First-principles data

At the r2SCAN level, L12 Pt3Zn in #221 shows a theoretical density of 18.29 g/cm³, a decomposition energy (negative if stable) of -5 meV atom⁻¹, an atomisation energy per atom of 4.99 eV per atom and a density of states at the Fermi level of 0.91 per eV per atom.

At the r2SCAN level, NdTmS3 in #63 shows a theoretical density of 5.84 g/cm³ and a decomposition energy (negative if stable) of -6 meV atom⁻¹.

According to r2SCAN+rVV10, orthorhombic KMgCl3 has a theoretical density of 2.39 g/cm³, a decomposition energy (negative if stable) of 10 meV atom⁻¹ and an atomisation energy per atom of 3.62 eV per atom. In the lab, it shows a density of 2.34 g/cm³ (orthorhombic perovskite, single crystal, direct density measurement).

At the r2SCAN level, Pt13Cu2Zn5 in #10 shows a theoretical density of 17.22 g/cm³, a decomposition energy (negative if stable) of 29 meV atom⁻¹, an atomisation energy per atom of 4.81 eV per atom and a density of states at the Fermi level of 0.57 per eV per atom.

At the r2SCAN+rVV10 level, LaSnI in #139 shows a theoretical density of 6.62 g/cm³, a decomposition energy (negative if stable) of -23 meV atom⁻¹, an atomisation energy per atom of 4.35 eV per atom and a density of states at the Fermi level of 0.12 per eV per atom.

At the r2SCAN+D4 level, AlGeSe in #164 shows a theoretical density of 3.85 g/cm³ and a decomposition energy (negative if stable) of 22 meV atom⁻¹.

According to r2SCAN+rVV10, SrPbSnF6 in P-1 has a theoretical density of 5.71 g/cm³, a decomposition energy (negative if stable) of 34 meV atom⁻¹ and an atomisation energy per atom of 4.62 eV per atom.

At the r2SCAN level, Rb2ZrF6 in #164 shows a theoretical density of 4.03 g/cm³, a decomposition energy (negative if stable) of -12 meV atom⁻¹ and an atomisation energy per atom of 5.06 eV per atom.

At the r2SCAN level, K2ZrO2S in #63 shows a theoretical density of 2.97 g/cm³, a decomposition energy (negative if stable) of 77 meV atom⁻¹ and an atomisation energy per atom of 5.10 eV per atom.

According to r2SCAN+rVV10, ZrNF in #11 has a theoretical density of 5.44 g/cm³ and an atomisation energy per atom of 6.75 eV per atom.

According to r2SCAN, SrCu2(BO3)2 in #140 has a theoretical density of 4.08 g/cm³, a decomposition energy (negative if stable) of 35 meV atom⁻¹ and an atomisation energy per atom of 5.65 eV per atom. When SrCu2(BO3)2 (tetragonal, I-42m) is measured, the density is 4.1 g/cm³.

At the r2SCAN+rVV10 level, AcOI in #129 shows a theoretical density of 7.36 g/cm³, a decomposition energy (negative if stable) of -191 meV atom⁻¹ and an atomisation energy per atom of 5.82 eV per atom.

At the PBE level, Th3Sb in Pm-3m shows a theoretical density of 11.42 g/cm³, an atomisation energy per atom of 5.77 eV per atom and a density of states at the Fermi level of 1.74 per eV per atom.

According to r2SCAN, NdBeON in #186 has a theoretical density of 4.70 g/cm³.

According to r2SCAN, Ca2PI in #166 has a theoretical density of 3.32 g/cm³, a decomposition energy (negative if stable) of -61 meV atom⁻¹ and an atomisation energy per atom of 3.84 eV per atom.

According to r2SCAN, GdB2C2 in P4/mbm has a theoretical density of 6.44 g/cm³, a decomposition energy (negative if stable) of -69 meV atom⁻¹, an atomisation energy per atom of 6.84 eV per atom and a density of states at the Fermi level of 0.18 per eV per atom.